Calculated properties

## reaction Rh(hfac)(CO)2* + O* → Rh(CF3C(O)CC(CF3)O)(CO)2* + OH* on Rh(111) precovered with 7.6 O per nm², 1.57 nm² cell, hfac: hexafluoroacetylacetonate
optB88-vdW//rev-vdW-DF2 results
remark: the same calculation in rev-vdW-DF2 missed its lab check on clean surfaces' barriers; the layer rearranges into a higher form than its reference, and a lower one may exist; the layer has a lower arrangement that the search missed; the barrier may be too high, as the path starts above the reactants' lowest state; the search may have missed a lower arrangement of the layer
activation barrier with respect to the separately adsorbed reactants: 2.71 eV